DFT results

r2SCAN0 gives Dy3SbO3 (C2/m) (remark: 4f moments left out) a net magnetization of 0.00 μB/atom.